crystal	space group	system	method	result
Ti₃HfC₂N₂	R3̄m	Oᵢ× defect, 32-atom simulation cell	DFT (PBEsol)	density of states N(E) averaged over approximately EF ± 0.4 eV 0.310 states/eV per atom
CrMnYSi₂	I4̄m2	-	optB88-vdW	density of states N(E) averaged over approximately EF ± 0.4 eV 0.805 states/eV per atom; spin polarization near EF -2.54 %; largest local spin magnetic moment μ_spin 2.733 μB
Nb3MoRu2	P4/mmm	neutral Ru-on-Nb antisite (14-fold site), 24-atom cell	DFT (r2SCAN)	density of states N(E) averaged over approximately EF ± 0.4 eV 0.780 states/eV per atom
Ti₄PbZnN₂	P6̄m2	-	DFT-LDA	density of states N(E) averaged over approximately EF ± 0.4 eV 0.596 states/eV per atom